Computed values

DFT (PBE) gives Rh1 Zn2 (Cmcm) a formation energy of -0.38 eV per atom.
r2SCAN+U+rVV10 predicts that rutile-type VF2 has a max. atomic moment of 2.26 Bohr magnetons, a net magnetization of 0.00 T and an energy gain of the FM state over the most stable alternative spin configuration of -4 meV per magnetic atom.
diffusion Monte Carlo on cohesion (with LDA's fixed nodes, against r2SCAN+rVV10) predicts that paratellurite (TeO2) has a DMC correction to the cohesive energy of -0.38 eV per atom.
r2SCAN+rVV10 gives Br1 H1 O1 Sn1 (C2/m) a mean atomic volume of 18.4 Å^3/atom.
HSE06 hybrid DFT gives Cu3NbTe2Se2 (Cmm2) a computed energy band gap of 1.65 eV.
r2SCAN meta-GGA predicts that Ni4 Pd1 Pt1 (P4/mmm) has a density of 12.13 g/cc, a signed distance to the hull of all other phases (positive above) of 24 meV/atom, a cohesive energy (E_coh) of 4.77 eV per atom and a density of states at the Fermi energy of 1.26 per eV per atom.
optB86b-vdW gives Cl2 Pd3 Se4 (C2/m) a net magnetic moment μ of 0.00 μB/atom.
r2SCAN+U gives F8 Ni1 V1 (P-1) (remark: the magnetic order is undecided) a max. atomic moment of 1.70 Bohr magnetons, a net magnetization of 0.09 T and an energy gain of the FM state over the most stable alternative spin configuration of 0.0 meV per magnetic atom.
r2SCAN meta-GGA gives B1 Ge3 Mn5 (P63/mcm) a formation energy of -0.18 eV per atom.
PBEsol+U+V gives Bi4 Fe2 Mn2 O11 (P1) (element: Mn) a mean linear-response U of 7.16 eV, a mean linear-response V (metal–ligand) of 0.88 eV and a d-state share of the valence band edge calculated with PBEsol+U+V of 33 %.
r2SCAN meta-GGA predicts that Cs1 K1 Ni1 P2 (Cmcm) has a density of 3.67 g/cc, a signed distance to the hull of all other phases (positive above) of -17 meV/atom and a cohesive energy (E_coh) of 3.20 eV per atom.
r2SCAN+rVV10 predicts that orthorhombic AgAlO2 has a formation energy of -2.12 eV per atom.
HSE06 hybrid DFT gives As1 Li1 O3 (C2/c) a computed smallest valence-to-conduction band separation at the same k-point of 5.47 eV.
r2SCAN+U predicts that Cl3 Mn1 (R-3) has a max. atomic moment of 4.23 Bohr magnetons, a net magnetization of 0.52 T and an energy gain of the FM state over the most stable alternative spin configuration of 45 meV per magnetic atom.
DFT (PBE) predicts that α-berlinite (AlPO4) has a density of 2.46 g/cc, a signed distance to the hull of all other phases (positive above) of 9 meV/atom and a cohesive energy (E_coh) of 5.85 eV per atom. When it is measured, the density is 2.56 g/cm³ (berlinite).
r2SCAN meta-GGA predicts that Lu3Pd2Ga9 (Immm) has a density of 9.34 g/cc, a signed distance to the hull of all other phases (positive above) of -2 meV/atom, a cohesive energy (E_coh) of 3.98 eV per atom and a density of states at the Fermi energy of 0.16 per eV per atom.
r2SCAN meta-GGA gives ordered Hf0.5Ti0.5N (R-3m) a density of 9.95 g/cc, a signed distance to the hull of all other phases (positive above) of 41 meV/atom, a cohesive energy (E_coh) of 7.05 eV per atom and a density of states at the Fermi energy of 0.39 per eV per atom.
the RPA on formation and cohesion (on PBEsol's orbitals) gives RhSn (P213) (remark: from white Sn) an E_f (RPA) of -0.54 eV per atom.
r2SCAN+U gives As1 Fe1 Ni1 O5 (P-1) a density of 5.08 g/cc and a signed distance to the hull of all other phases (positive above) of 7 meV/atom.
DFT (PBE) predicts that NbO2I (Pnma) has a formation energy of -2.00 eV per atom.
r2SCAN+rVV10 predicts that Gd1 Pd3 Te6 (R-3) has a max. atomic moment of 7.07 Bohr magnetons, a net magnetization of 0.00 T, a magnitude of the spin polarization at the Fermi level of 0.0 % and an energy gain of the FM state over the most stable alternative spin configuration of -4445 meV per magnetic atom.
r2SCAN meta-GGA gives Co4 La1 Na1 P4 (P4/mmm) a mean atomic volume of 14.7 Å^3/atom.
r2SCAN meta-GGA predicts that As2 K1 Pt4 Si1 (P4/mmm) has a density of 10.42 g/cc, a cohesive energy (E_coh) of 4.85 eV per atom and a density of states at the Fermi energy of 0.39 per eV per atom.
DFT (PBE) predicts that Cu1 Hf2 Pd1 (Amm2) has a formation energy of -0.38 eV per atom.